Simulation summary

| crystal | symmetry | system | functional | remark | result |
|---|---|---|---|---|---|
| tetragonal Sr2Ni4SnAs3 | P-4m2 | Bi_Sn, 1-in-4 replacement | DFT-PBEsol | - | DOS within ~0.4 eV of EF 0.627 states/eV per atom |
| tetragonal Y12In3Al | P4/mmm | Sn_In (site 2 of 2), 1-in-6 replacement | DFT-PBEsol | - | DOS within ~0.4 eV of EF 1.152 states/eV per atom |
| trigonal TiNb2Ru3 | P-3m1 | (11-20)-oriented surface, d_slab = 8.8 Å | r2SCAN+D3(BJ) | - | E_vac − EF 4.5 eV |
| monoclinic KTlS | P21/m | (1 0 0)-oriented surface, d_slab = 5.6 Å | DFT (r2SCAN) | - | valence band maximum below the vacuum level 3.6 eV |
| rhombohedral Au2GeSb | R-3m | - | SevenNet-0 (machine-learned potential) | doubtful: it relaxed to a cell whose proportions differ from the given one's by over 8% | elastic constant C11 98.43 GPa; elastic constant C12 79.25 GPa; elastic constant C13 70.99 GPa; elastic constant C33 78.32 GPa; elastic constant C44 15.03 GPa |
| trigonal AgCu3Al6 | P3m1 | Hg_Al (site 2 of 6), 1-in-18 replacement | DFT (LDA) | doubtful: it includes the strain energy of another functional's geometry | ΔE_sub 0.2 eV |
| CaC6 | P63/mmc | neutral C vacancy, 42-atom cell | DFT-PBEsol | - | DOS within ~0.4 eV of EF 0.214 states/eV per atom |
| Y2Rh2Zn | C2/c | - | WC | doubtful: it includes the strain energy of another functional's geometry | ΔHf -0.7 eV per atom |
| tetragonal PtAgCu3 | I4mm | neutral Ag_Pt, 25-atom simulation cell | HISS | doubtful | DOS within ~0.4 eV of EF 0.262 states/eV per atom |
| tetragonal BaCa3Sb2O | I4mm | - | hybrid DFT (HSE06) | - | VRH shear modulus G 26.02 GPa; VRH-averaged elastic modulus E 63.71 GPa; elastic constant C11 89.58 GPa; elastic constant C12 29.09 GPa; elastic constant C13 23.53 GPa; elastic constant C33 41.51 GPa |
| tetragonal Hf2WSi2 | P4/mbm | (1 0 0)-oriented surface, d_slab = 13.2 Å | MS-PBEl | - | E_vac − EF 4.0 eV |
| tetragonal ScPd14Au | P4/mmm | neutral V_Pd (site 2 of 5), 32-atom cell, chemical potentials of the pure elements | DFT-PBEsol | - | formation energy 1.1 eV |
| monoclinic SrSn4 | C2/c | Sb_Sn (11-fold site), 1-in-24 replacement | mBEEF | - | DOS within ~0.4 eV of EF 0.465 states/eV per atom |
| beta-RhBi2 | - | (1 1 0)-oriented surface, d_slab = 9.7 Å | r2SCAN+SOC | - | CBM depth below vacuum 4.1 eV |
| Cu2ZnSnSe4 | I-42m | Li substituting for Cu, 1 in 10 | DFT (r2SCAN) | - | calculated ε(lowest unoccupied) − ε(highest occupied) 0.023 eV |
| trigonal Ta2Nb2CN3 | P-3m1 | - | HSE12 | - | calculated bandgap energy 0.0 eV |
| tetragonal ScPd4Au3 | I4/mmm | (1 0 0)-oriented surface, d_slab = 8.2 Å | DFT (r2SCAN) | - | E_vac − EF 4.8 eV |
| rock-salt neptunium phosphide | - | Ta_Np, 1-in-16 replacement | DFT (r2SCAN) | - | DOS within ~0.4 eV of EF 1.101 states/eV per atom; spin polarisation near the Fermi level 66.43 %; M_tot per cell 54.13 μ_B; largest local magnetic moment (spin contribution) 3.515 μ_B |
| full-Heusler MnCu2In | - | (1 1 0)-oriented surface, d_slab = 8.6 Å | PBEsol+SOC | - | E_vac − EF 4.4 eV |
| triclinic Ga2PSb | P1 | neutral Ga_i, 24-atom cell, chemical potentials of the pure elements | rSCAN | doubtful: it includes the strain energy of another functional's geometry | formation energy 2.5 eV |
| orthorhombic Rb3Li3ZnCd2S6 | F222 | - | hybrid DFT (HSE06) | - | ΔHf -1.2 eV per atom |
| tetragonal Ni4Cu3Al | I4/mmm | (1 0 0)-oriented surface, d_slab = 9.0 Å | HSE12s | - | calculated bandgap energy 0.0 eV |
| trigonal BaTiV2O8 | P-3m1 | - | DFT-PBEsol | - | bulk modulus B 76 GPa |
| orthorhombic Sn3Si2 | Imma | neutral Sn_Si (site 1 of 2), 30-atom simulation cell | DFT (r2SCAN) | - | DOS within ~0.4 eV of EF 0.074 states/eV per atom |